DFT results

Within r²SCAN, LiSiC2 (I4_1/a, no. 88) is found to have a density of 1.47 g/cm³ and a cohesive energy of 4.91 eV/atom. Within r²SCAN, a (10-10) slab of HfTiN2 (P6_3/mmc, no. 194) is found to have a work function of 2.71 eV. Sn2O(PO4)2 (Pnma, no. 62) was studied in r²SCAN, where its shear modulus equals 39 GPa and its Young's modulus equals 102 GPa. Within r²SCAN, NdCrS3 (P21/c) (remark: 4f moments left out) is found to have a magnetic moment of 0.00 μB per atom. Within r²SCAN, CaAgI3 (C2/c, no. 15) is found to have a magnetic moment of 0.00 μB per atom. Within r²SCAN+rVV10, the (011) surface of CsCdTe2 (P21/c) is found to have a surface energy of 0.15 J/m². The (110) surface of Li12MgZn12In4Ge16 (I-43m) was studied in r²SCAN, where its work function equals 4.28 eV. Cs2MgSnTe4 (I-42m, no. 121) (temperature: 300) was studied in Boltzmann equation in PET-MAD, on a structure that the potential relaxed and DFT didn't, where its mean lattice thermal conductivity at 300 K by the Boltzmann equation in a learned potential equals 0.82 W/(m K), its lattice thermal conductivity in its best direction at 300 K by the Boltzmann equation in a learned potential equals 1.34 W/(m K), its lattice thermal conductivity in its worst direction at 300 K by the Boltzmann equation in a learned potential equals 0.56 W/(m K), its ratio of the best direction's lattice thermal conductivity to the worst's at 300 K by the Boltzmann equation in a learned potential equals 2.41, its mean lattice thermal conductivity with one isotope of each element at 300 K by the Boltzmann equation in a learned potential equals 0.83 W/(m K) and its mean width of the phonons, as a share of their frequency, at 300 K by the Boltzmann equation in a learned potential equals 2.56 %. Within r²SCAN, TlYO3 (Ibca, no. 73) is found to have a volume of 15.0 Å³ per atom. Within r²SCAN, SrAg3SF (I4/mmm) (no spin) is found to have a formation energy of -1.47 eV per atom. A (110) slab of NaLi2Ga (Fm-3m, no. 225) was studied in r²SCAN, where its work function equals 3.21 eV. Within r²SCAN+rVV10, a (10-14) slab of ZnGaSbTe (R3m, no. 160) is found to have a surface energy of 0.73 J/m². CoAlO3 (R-3) was studied in HSE06, where its calculated least direct gap equals 4.50 eV. aluminum orthovanadate (AlVO4) (Cmcm, no. 63) was studied in r²SCAN+U, where its shear modulus equals 75.5 GPa and its Young's modulus equals 188 GPa. Lu3GeS2 (Immm, no. 71) was studied in r²SCAN, where its mean ε2 of the transitions between bands from 800 to 2500 nm equals 4.4, its mean absorption of a small sphere in water from 700 to 1350 nm equals 16.0 μm² per μm³ and its mean absorption of a small sphere in water from 400 to 700 nm equals 13.9 μm² per μm³. LiMoO2 (P-1, no. 2) was studied in r²SCAN's bands fitted to HSE06's (with spin-orbit coupling), where its band gap of the bands used, in HSE06 with spin-orbit coupling equals 1.56 eV. A (411) slab of CdSb2 (I4_122, no. 98) was studied in r²SCAN+rVV10, where its surface energy equals 0.56 J/m². CsPt4HgAs (Cmmm, no. 65) was studied in r²SCAN (remark: the magnetic order is undecided), where its largest atomic moment equals 0.13 μB, its magnetisation equals 0.02 T, its size of the spin polarisation at Fermi level equals 7 % and its lead of parallel spins over the best other order equals 1 meV per magnetic atom. Within r²SCAN, AlSi2ON3 (P6_3/m, no. 176) is found to have a formation energy of -1.77 eV per atom. Within HSE06, Zn4GeO6 (R3, no. 146) is found to have a formation energy of -1.56 eV per atom. BaSr3Sc2Ta2O12 (Pn-3, no. 201) was studied in r²SCAN (remark: without LO-TO splitting), where its highest zone-center phonon equals 832 cm⁻¹. Sc3Pd2Au4 (I4/mmm, no. 139) was studied in r²SCAN, where its density equals 11.76 g/cm³, its energy above competing phases equals 10 meV/atom, its cohesive energy equals 4.63 eV/atom and its states at Fermi level equals 0.49 per eV per atom. Within r²SCAN+rVV10, Al2W3(PO4)2S6 (P321, no. 150) is found to have a shear modulus of 33 GPa and a Young's modulus of 84 GPa. Lu4Hf3O12 (P-1, no. 2) was studied in PBE0, where its magnetic moment equals 0.00 μB per atom.